Computed values

At the r²SCAN level, orthorhombic ordered Hf3Sn0.125Si1.875 (space group Imm2, orthorhombic) shows a shear modulus μ of 101 GPa and a Young's modulus (Y) of 247 GPa.
According to GGA-PBEsol, a (10-17)-oriented surface of LiNbO3-type O3SnZn (space group R3c, rhombohedral) (remark: may be polar) has a surface energy per unit area of 1.45 J/m².